compound, case, theory, result
gaseous GeCpMe3, name: (cyclopentadienyl)trimethylgermane, ωB97X-D3(BJ), Hirshfeld charge of the germanium atom 0.41 e; net Hirshfeld charge on the C₅H₅ ligand -0.14 e; net Hirshfeld charge of each methyl (CH3) ligand -0.09 e
gaseous GeCl2(thf)⁺, "doublet, cation of: dichloro(tetrahydrofuran)germanium", ωB97X-D3(BJ), Hirshfeld charge of the germanium atom 0.52 e; Hirshfeld charge on each Cl atom -0.02 e; Hirshfeld charge on the tetrahydrofuran ligand 0.52 e; net Hirshfeld spin population at the Ge site 0.59; Hirshfeld spin density on each chlorine atom 0.16; Hirshfeld spin population on the tetrahydrofuran ligand 0.08
gaseous GeCl3(NCO)⁻, "doublet, anion of: trichloro(isocyanato)germane", ωB97X-D3(BJ), Hirshfeld charge of the germanium atom 0.31 e; minimum Hirshfeld charge on a single Cl atom -0.34 e; most positive Hirshfeld charge on a single Cl atom -0.25 e; Hirshfeld charge on the isocyanato ligand -0.38 e; net Hirshfeld spin population at the Ge site 0.42; lowest Hirshfeld spin population on a single Cl atom 0.08
gaseous GeF4⁻, "doublet, anion of: germanium tetrafluoride", ωB97X-D3(BJ), Hirshfeld charge of the germanium atom 0.33 e; minimum Hirshfeld charge on a single F atom -0.35 e; most positive Hirshfeld charge on a single F atom -0.31 e; net Hirshfeld spin population at the Ge site 0.62; lowest Hirshfeld spin population on a single F atom 0.04; max. Hirshfeld spin on any one F atom 0.15
gaseous GeH2(py), name: dihydrido(pyridine)germanium, ωB97X-D3(BJ), Hirshfeld charge of the germanium atom -0.05 e; Hirshfeld atomic charge of each terminal H bound to the Ge centre -0.13 e; Hirshfeld charge on the pyridine ligand 0.30 e
gaseous GeMe2(SiH3), name: dimethyl(silyl)germanium, ωB97X-D3(BJ), Hirshfeld charge of the germanium atom 0.19 e; net Hirshfeld charge of each methyl (CH3) ligand -0.07 e; Hirshfeld charge on SiH3 -0.04 e; net Hirshfeld spin population at the Ge site 0.72; Hirshfeld spin population of each methyl group bound to the central atom 0.07; Hirshfeld spin on the silyl ligand 0.13
gaseous GeCl2(OiPr)⁻, "singlet, anion of: dichloro(isopropoxo)germanium", ωB97X-D3(BJ), Hirshfeld charge of the germanium atom 0.12 e; Hirshfeld charge on each Cl atom -0.36 e; Hirshfeld partial charge of the isopropoxo ligand -0.40 e
gaseous Ge(dmamp), name: (1-dimethylamino-2-methyl-2-propoxo)germanium, ωB97X-D3(BJ), Hirshfeld charge of the germanium atom 0.01 e; Hirshfeld charge on the 1-dimethylamino-2-methyl-2-propoxo ligand -0.01 e; net Hirshfeld spin population at the Ge site 0.81; Hirshfeld spin population on the 1-dimethylamino-2-methyl-2-propoxo ligand 0.20
gaseous GeMe2(OH)2, name: dihydroxydimethylgermane, ωB97X-D3(BJ), Hirshfeld charge of the germanium atom 0.52 e; net Hirshfeld charge of each methyl (CH3) ligand -0.05 e; Hirshfeld group charge of each hydroxido ligand -0.20 e
gaseous GeH3(NiPr2)⁺, "doublet, cation of: (diisopropylamino)germane", ωB97X-D3(BJ), Hirshfeld charge of the germanium atom 0.43 e; Hirshfeld atomic charge of each terminal H bound to the Ge centre -0.01 e; Hirshfeld charge on the diisopropylamido ligand 0.62 e; net Hirshfeld spin population at the Ge site 0.03; Hirshfeld spin population on each terminal H atom bonded to the central Ge 0.02; Hirshfeld spin population on the diisopropylamido ligand 0.95
gaseous GeMeF2⁺, "singlet, cation of: difluoro(methyl)germanium", ωB97X-D3(BJ), Hirshfeld charge of the germanium atom 0.97 e; Hirshfeld charge on the CH₃ ligand 0.27 e; Hirshfeld charge on each F atom -0.12 e
gaseous GeHFCl2, name: dichlorofluorogermane, ωB97X-D3(BJ), Hirshfeld charge of the germanium atom 0.48 e; Hirshfeld charge of the hydrogen atom -0.01 e; Hirshfeld charge of the fluorine atom -0.23 e; Hirshfeld charge on each Cl atom -0.12 e
gaseous GeN⁺, "triplet, cation of: germanium mononitride", ωB97X-D3(BJ), Hirshfeld charge of the germanium atom 1.01 e; Hirshfeld charge of the nitrogen atom -0.01 e; net Hirshfeld spin population at the Ge site 0.29; net Hirshfeld spin population at the N site 1.71
gaseous Ge(SH), name: (sulfanyl)germanium, ωB97X-D3(BJ), Hirshfeld charge of the germanium atom 0.11 e; Hirshfeld partial charge of the hydrosulfido ligand -0.11 e; net Hirshfeld spin population at the Ge site 0.89; Hirshfeld spin population on the sulfanyl ligand 0.11
gaseous GeMe3(SiH3)⁺, "doublet, cation of: trimethyl(silyl)germane", ωB97X-D3(BJ), Hirshfeld charge of the germanium atom 0.48 e; net Hirshfeld charge of each methyl (CH3) ligand 0.05 e; Hirshfeld charge on SiH3 0.38 e; net Hirshfeld spin population at the Ge site 0.29; Hirshfeld spin population of each methyl group bound to the central atom 0.06; Hirshfeld spin on the silyl ligand 0.54
gaseous GeClI⁻, "doublet, anion of: chloroiodogermylene", ωB97X-D3(BJ), Hirshfeld charge of the germanium atom -0.21 e; Hirshfeld charge of the chlorine atom -0.38 e; Hirshfeld charge of the iodine atom -0.41 e; net Hirshfeld spin population at the Ge site 0.84; net Hirshfeld spin population at the Cl site 0.07; net Hirshfeld spin population at the I site 0.08
gaseous Ge(NMe2)⁺, "singlet, cation of: (dimethylamido)germanium", ωB97X-D3(BJ), Hirshfeld charge of the germanium atom 0.77 e; NMe₂ fragment Hirshfeld charge 0.23 e
gaseous GeFCl3, name: trichlorofluorogermane, ωB97X-D3(BJ), Hirshfeld charge of the germanium atom 0.49 e; Hirshfeld charge of the fluorine atom -0.21 e; Hirshfeld charge on each Cl atom -0.09 e
gaseous GeMeF3⁺, "doublet, cation of: trifluoro(methyl)germane", ωB97X-D3(BJ), Hirshfeld charge of the germanium atom 0.88 e; Hirshfeld charge on the CH₃ ligand 0.45 e; Hirshfeld charge on each F atom -0.11 e; net Hirshfeld spin population at the Ge site 0.19; net Hirshfeld spin population (α − β) on Me 0.62; Hirshfeld spin density on each fluorine atom 0.06
gaseous GeHMeCl2⁺, "doublet, cation of: dichloro(methyl)germane", ωB97X-D3(BJ), Hirshfeld charge of the germanium atom 0.55 e; charge from Hirshfeld population analysis on the lone H bound to the central Ge 0.03 e; Hirshfeld charge on the CH₃ ligand 0.12 e; Hirshfeld charge on each Cl atom 0.15 e; net Hirshfeld spin population at the Ge site 0.01; Hirshfeld Nα − Nβ for the terminal H on the central Ge 0.00